With r2SCAN with spin–orbit coupling, we obtain for conduction-band electrons in indium gallium sulfide InGaS3 (Cmc2_1) an absolute Seebeck coefficient S(T = 300 K) at doping level N = 1e+18 cm⁻³ of -316 uV/K, an absolute Seebeck coefficient S(T = 300 K) at doping level N = 1e+19 cm⁻³ of -139 uV/K, an absolute Seebeck coefficient S(T = 300 K) at doping level N = 1e+20 cm⁻³ of -44 uV/K and an absolute Seebeck coefficient S(T = 300 K) at doping level N = 1e+21 cm⁻³ of -47 uV/K.
With r2SCAN with spin–orbit coupling, we obtain for conduction-band electrons in magnesium beryllium selenide MgBeSe2 (Cm) an absolute Seebeck coefficient S(T = 300 K) at doping level N = 1e+18 cm⁻³ of -494 uV/K, an absolute Seebeck coefficient S(T = 300 K) at doping level N = 1e+19 cm⁻³ of -298 uV/K, an absolute Seebeck coefficient S(T = 300 K) at doping level N = 1e+20 cm⁻³ of -123 uV/K and an absolute Seebeck coefficient S(T = 300 K) at doping level N = 1e+21 cm⁻³ of -32 uV/K.
Calculations on hole carriers in magnesium beryllium phosphide MgBe2P2 (P-3m1) with r2SCAN with spin–orbit coupling (remark: The undoped crystal's own electrons and holes change the coefficient by 10 μV/K or more up to 10¹⁸ per cm³ at 900 K, and the second set's often at heavier doping and lower temperature too. Those values hang on the gap, and on giving electrons and holes the same relaxation time. r2SCAN usually makes a gap too narrow. HSE06 gives these bands a gap of 1.26 eV) yield an absolute Seebeck coefficient S(T = 300 K) at doping level N = 1e+18 cm⁻³ of 494 uV/K, an absolute Seebeck coefficient S(T = 300 K) at doping level N = 1e+19 cm⁻³ of 303 uV/K, an absolute Seebeck coefficient S(T = 300 K) at doping level N = 1e+20 cm⁻³ of 137 uV/K and an absolute Seebeck coefficient S(T = 300 K) at doping level N = 1e+21 cm⁻³ of 36 uV/K.
Calculations on holes in Cs2SiSe4 (C2/m) with HSE06 with spin–orbit coupling yield an absolute Seebeck coefficient S(T = 300 K) at doping level N = 1e+18 cm⁻³ of 604 uV/K, an absolute Seebeck coefficient S(T = 300 K) at doping level N = 1e+19 cm⁻³ of 406 uV/K, an absolute Seebeck coefficient S(T = 300 K) at doping level N = 1e+20 cm⁻³ of 213 uV/K and an absolute Seebeck coefficient S(T = 300 K) at doping level N = 1e+21 cm⁻³ of 35 uV/K.